Calculated properties

r²SCAN predicts that PdCu on 6H-SiC(000-1) has an interfacial energy γ of 1.02 J m⁻².